Simulation summary

In₂PbS₄ (space group Pnma); r2SCAN+rVV10; modulus of rigidity 29 GPa; elastic modulus 77 GPa
V₂CaO₆ (space group C2/m); r2SCAN+U; modulus of rigidity 29 GPa; elastic modulus 69 GPa
TiAlAcSrO₆ (space group P4/nmm); r²SCAN; modulus of rigidity 122 GPa; elastic modulus 301 GPa
3R-TaSe₂; r2SCAN+D4; modulus of rigidity 27 GPa; elastic modulus 67 GPa